Compound; Symmetry; System; Theory; Work function φ [eV]
Y3Au2Ge4; C2/m; (010) facet, film thickness 8.7 Å; DFT (LDA); 3.8
Sc5Ru4Au; P4/mmm; (110) surface, 9.1 Å film; DFT-HSE06; 4.0
Rh2Ge; -; (100) thin film, ~11 Å thick, outermost Rh replaced by Co; optB86b-vdW; 4.6
Ag2Sn; I4/mmm; (100) facet, film thickness 3.6 Å; PBEsol+D3; 4.2
Mg4IrPdIn2; P-6m2; (11-20) facet, film thickness 6.9 Å; DFT-r2SCAN; 4.1
NpSb2; Cmce; (110) surface, 8.6 Å film; DFT-r2SCAN; 3.7
NbW4S10; Cm; 2D sheet, layer count 1; HSE12s; 6.0
ScV2; I4/mmm; (110) facet, film thickness 9.0 Å; DFT-PBEsol; 4.0
Au3Ge2; P-1; (010) surface, 15.8 Å film; DFT-PBEsol; 4.5
HfTaCN; P3m1; (11-20) facet, film thickness 7.7 Å; DFT-HSE06; 3.9
UWC2; Pnma; (001) surface, 11.0 Å film; DFT-HSE06; 5.0
Cu2InSn; Pmmn; (100) facet, film thickness 8.1 Å; DFT (LDA); 4.7
Rh2Pt5; C2/m; (001) facet, film thickness 18.2 Å; DFT-r2SCAN; 5.3
Mg8Au3Bi2; Cmmm; (010) facet, film thickness 7.3 Å; WC; 4.0
Ag2ZnF5; Cmcm; (001) surface, 10.6 Å film; DFT-HSE06; 7.5
TiBi; P4/nmm; 2D sheet, 2 ML; rev-vdW-DF2; 4.5